[r2SCAN molecular dynamics] clean TiN(100) surface, one impact of a neutral 5 eV F atom, incidence along the surface normal, lateral distance 1.08 Å to an N at the top and 1.12 Å to a Ti 0.2 Å below the top, slab temperature 0 K (remark: one trajectory, not a mean): maximum depth d_max of F below the topmost host atom (negative above it) = -0.85 Å, closest approach d_min of the incident particle to any N atom = 1.83 Å, closest approach d_min of the incident particle to any Ti atom = 1.43 Å